{"formula": "P substituting for Si in atomic plane 1 of the interface between amorphous Ti0.50(Si,Ge)0.50 and Si0.5Ge0.5 (site 1, coordinated by 2 Ge and 2 Si, sample 11)", "xc": "a tunnelling model on r2SCAN (VASP, relaxed)", "log10 of the contact resistivity in Ω cm²": -9.17}
{"formula": "sample 2 of the contact of amorphous Co0.50Si0.50 on silicon with Si replaced by As at plane 4, site 2 (4 Si neighbours)", "xc": "a tunnelling model on HSE06 with spin–orbit coupling", "log10 of the contact resistivity in Ω cm²": -9.40}